First-principles data

r²SCAN+rVV10 gives CsCl-type USb a Raman efficiency of the strongest peak of 0 ×10⁻⁹ per cm per sr and a total Raman efficiency S_tot of 0 ×10⁻⁹ per cm per sr.
DFT-r2SCAN predicts that ZrP2S6 (P42/m, No. 84) (absolute temperature 300 K) has a κ_ph ∥ a of 2.0 W/(m K), a lattice contribution to the b-axis thermal conductivity of 2.0 W/(m K) and a LTC along the c-axis of 1.8 W/(m K).
DFT-r2SCAN predicts that La2Ti2O7 (Cmc21) has a piezoelectric stress coefficient e_33 maximized over crystal orientation of 5.29 C/m², a maximum longitudinal piezoelectric strain constant of 43.8 pC/N, a maximum shear piezoelectric charge constant of 47.4 pC/N, a hydrostatic piezoelectric strain coefficient (magnitude) of 24.5 pC/N, a largest longitudinal piezoelectric voltage constant of 69.6 mV m/N and a maximum piezoelectric coupling k² for the thickness mode of 26.6 %.
r²SCAN with spin–orbit coupling predicts that positive charge carriers (holes) in ordered Ge0.4375Si0.5625 (Pm, No. 6) (remark: The undoped crystal's own electrons and holes change the coefficient by 10 μV/K or more up to 10¹⁸ per cm³ at 600 K and up to 10¹⁹ at 900 K, and the second set's often at heavier doping and lower temperature too. Those values hang on the gap, and on giving electrons and holes the same relaxation time. r2SCAN usually makes a gap too narrow. HSE06 gives these bands a gap of 0.95 eV) has a peak thermoelectric power factor per relaxation time at 300 K of 8.6 ×10¹⁰ W/(m K² s), a peak thermoelectric power factor per relaxation time at 600 K of 28 ×10¹⁰ W/(m K² s) and a peak thermoelectric power factor per relaxation time at 900 K of 50 ×10¹⁰ W/(m K² s).
DFT-r2SCAN predicts that BaCaTi2O6 (Amm2) (at 300 K) has a frequency at which the normalised accumulated lattice thermal conductivity reaches 50% of 77 cm⁻¹ and a frequency at which the normalised accumulated lattice thermal conductivity reaches 90% of 362 cm⁻¹.
r²SCAN+U gives CuNi2SbO6 (R3, No. 146) an energy above the convex hull of 52 meV per atom, a mass density of 6.44 g/cc and a SOC-corrected formation energy of -1.222 eV atom⁻¹.
r²SCAN with spin–orbit coupling predicts that positive charge carriers (holes) in Hf3O3N2 (Cm, No. 8) has a peak thermoelectric power factor per relaxation time at 300 K of 18 ×10¹⁰ W/(m K² s), a peak thermoelectric power factor per relaxation time at 600 K of 33 ×10¹⁰ W/(m K² s) and a peak thermoelectric power factor per relaxation time at 900 K of 42 ×10¹⁰ W/(m K² s).
DFT-r2SCAN predicts that tetragonal CrB has a mean linear thermal expansivity at 100 K of 1.6 ppm/K, a mean linear thermal expansivity at 200 K of 4.7 ppm/K, a mean linear thermal expansivity at 300 K of 6.6 ppm/K, a mean linear thermal expansivity at 400 K of 7.8 ppm/K, a mean linear thermal expansivity at 500 K of 8.5 ppm/K and a mean linear thermal expansivity at 700 K of 9.3 ppm/K. Experimentally, CrB (CrB type, Cmcm) has a linear thermal expansion coefficient of 12.3 10⁻⁶/K.